{"formula": "Si/Ti-terminated (131) surface of C54-type TiSi2 with an adsorbed NH layer (lattice constants a < b < c)", "case": "surface cell area 1.11 nm²", "xc": "optB88-vdW//rev-vdW-DF2", "remark": "not checked against measurements; the surface itself rearranges; at best metastable in rev-vdW-DF2; a forced packing, past saturation", "E_form per adsorbate (mean, 17.2 nm⁻², reference states NH3(g), H2(g)) [eV]": -0.35}
{"formula": "RuAl (ruthenium aluminide)", "sg": "Pm-3m", "case": "Ta diffusion via vacancies, substitutional on the Al site, paired with an Al vacancy, chemical potentials limited by the elemental phases or spontaneous vacancy formation, competing compounds neglected", "xc": "DFT (r2SCAN)", "remark": "this method missed its lab check; the vacancy wasn't relaxed in its final electronic state; diffusion in real samples may be far faster", "diffusion activation energy at the equilibrium vacancy concentration under Ru-rich conditions [eV]": 6.67, "diffusion activation energy at the equilibrium vacancy concentration under Al-rich conditions [eV]": 8.09}
{"formula": "tailed-C7 adsorbed on Mo(321)", "case": "tailed-C7: a ring of six bare carbon atoms with a seventh on it", "xc": "optB88-vdW//rev-vdW-DF2", "remark": "the same calculation in rev-vdW-DF2 missed its lab check", "E_f (vs. CH4(g), H2(g)) [eV]": 9.26}
{"formula": "amorphous InGaZnO4 bearing 6.9 OH groups per square nanometer", "case": "C atom (in a molecule with no bond to the surface; bonded to 2 H and 2 C; one of 2 alike) of intact adsorbed Ru(EtCp)2, surface coverage 0.86 nm⁻²", "xc": "r²SCAN on r²SCAN+rVV10 geometries", "remark": "one small patch, and a learned potential made the glass; the surface is metastable, as it has a lower form", "Q_Bader of C (ground state) [e]": 0.12, "Bader charge on core-ionised C, counting the hole's positive charge [e]": -1.07, "increase in the adsorbate's Bader electron population with the core hole (an overestimate of the charge transfer)": 0.07, "spread of initial-state C 1s binding-energy shifts over like sites (maximum minus minimum) [eV]": 0.06}
{"formula": "perovskite SrTiO3 with 1 Mg for Ti and 2 La for Sr in 8 formula units", "case": "lowest arrangement found, stress-free, space group P1, pseudocubic axes a ≤ b ≤ c, single domain at 0 K and fixed strain", "xc": "r²SCAN+rVV10 with PBEsol's Born charges and ε∞", "remark": "this method missed its lab check; functionals disagree on how polar it is; seems to include a switch that may be irreversible; the cell is polar, so this may be a frozen ferroelectric's response; omits the quantum motion that keeps real SrTiO3 non-polar", "large-signal permittivity along a over ±1 MV/cm": 159, "P_ind at 1 MV/cm along the less polarizable of +a and −a [μC cm⁻²]": 10.06, "energy storage density at 1 MV/cm along the a axis, in the stiffer sense [J/cm³]": 4.11, "field-induced polarization along a at 1 MV/cm (softer sense) [μC cm⁻²]": 17.87, "energy stored per unit volume at 1 MV/cm along a, in the more easily polarised sense [J/cm³]": 5.72}
{"formula": "the gas-phase dissociative ionization e⁻ + InH2(SMe) → InH(SMe) + H⁺ + 2 e⁻", "xc": "B2GP-PLYP-D3(BJ)//ωB97X-D3(BJ)", "remark": "not checked against measurements", "0 K thermochemical limit for the reaction [eV]": 16.45}
{"formula": "clean Ru(0001) surface", "case": "reaction RuO4 → RuO3* + O* at a full inhibitor layer of CF3COOH (bound by CF3COOH → C2O2F3* + ½ H2; 6.3 per nm²), less one molecule per cell,, 1.57 nm² supercell", "xc": "r²SCAN+rVV10", "remark": "not checked against measurements; the inhibitors move aside, over an unknown barrier; the top may be a constrained point on the way into the layer", "saddle-point energy relative to the isolated reactants [eV]": 0.35, "ETS(inhibited) − ETS(uninhibited), each at its best site [eV]": 5.61}
{"formula": "amorphous SiO2 with 4.1 OH per nm²", "case": "reaction O-H* + MoO2Cl2 → O-MoO2Cl* + HCl at a full inhibitor layer of dichlorodimethylsilane (bound by SiMe2Cl2 + H* → SiC2H6Cl* + HCl; 2.8 per nm²), 1.45 nm² cell", "xc": "optB88-vdW//r²SCAN+rVV10", "remark": "not checked against measurements; one patch of a glass that a learned potential made; the slab has a lower form", "saddle-point energy relative to the isolated reactants [eV]": 0.38, "activation energy Ea referenced to the adsorbed state [eV]": 0.93, "E(adsorbed products) − E(separated reactants) [eV]": 0.17, "reaction energy from the separated reactants to the separated products [eV]": 0.23}